DFT results

Calculations on Ni in an interstitial position (Ni_i) in monoclinic hafnium dioxide (charge state +2) with hybrid DFT (HSE06) yield a distance between Ni and its 2 nearest O neighbours of 1.85 Å, a Ni–O stretching force constant for the 2 nearest O neighbors of 11.7 eV/Å², a d(Ni–O) for the 3rd–4th nearest O atoms of 1.85 Å, a k_stretch(Ni–O) for the 3rd–4th nearest O of 12.4 eV/Å², a distance between Ni and its 2 nearest Hf neighbours of 2.51 Å and a Ni–Hf stretching force constant for the 2 nearest Hf neighbors of 7.1 eV/Å².